At the DFT (r2SCAN) level, BaRu2Ge2(001) surface (Fddd) (terminated by a half layer of Ru over BaGe2) shows an outer atoms move out from slab middle (Ru) of -0.16 Å.
At the DFT (r2SCAN) level, LaIr2Ge2(100) surface (P4/nmm) (terminated by LaIr2Ge2 over LaIr2Ge2) shows an outer atoms move out from slab middle (La) of -0.14 Å.
At the r²SCAN+U level, the (10-12) surface of MnSb2O6 (P-31m) (ending in O over Sb) shows an outer atoms move out from slab middle (O) of 0.12 Å.
At the r²SCAN+rVV10 level, Ba3YScS6(11-20) surface (R-3c) (terminated by 2 Ba over 2 S) shows an outer atoms move out from slab middle (Ba) of -0.29 Å.
According to DFT (r2SCAN), YPdAu2(100) surface (Pmmn) (terminated by YPdAu2 over YPdAu2) has an outer atoms move out from slab middle (Y) of -0.04 Å, an outer atoms move out from slab middle (Pd) of -0.14 Å and an outer atoms move out from slab middle (Au) of 0.02 Å.
According to r²SCAN+rVV10, C7H14Ag2N4S2(001) surface (P-1) (terminated by N over AgC) has an outer atoms move out from slab middle (N) of -0.79 Å.
At the r²SCAN+rVV10 level, Ba2GeP2(010) surface (P21/c) (terminated by Ba over Ba and 2 P) shows an outer atoms move out from slab middle (Ba) of -0.10 Å.
At the DFT (r2SCAN) level, CrTi3S6(10-10) surface (R-3) (terminated by CrTi3S6 over CrTi3S6) shows an outer atoms move out from slab middle (Cr) of -0.31 Å and an outer atoms move out from slab middle (Ti) of -0.43 Å.
According to DFT (r2SCAN), B2 ScPt(111) surface (Pm-3m) (terminated by a half layer of Pt over Sc) has an outer atoms move out from slab middle (Pt) of -0.42 Å.
At the DFT (r2SCAN) level, orthorhombic lanthanum gallate(001) surface (terminated by 2 O over O) shows an outer atoms move out from slab middle (O) of -0.29 Å.
According to r²SCAN+U+rVV10, CsNiI3(11-20) surface (P63/mmc) (terminated by a half layer of CsNiI over I) has an outer atoms move out from slab middle (I) of 0.58 Å, an outer atoms move out from slab middle (Ni) of -0.59 Å and an outer atoms move out from slab middle (Cs) of -0.32 Å.
At the DFT (r2SCAN) level, strontium magnesium fluoride(010) surface (Cmc21) (terminated by F over SrF) shows an outer atoms move out from slab middle (F) of -0.06 Å.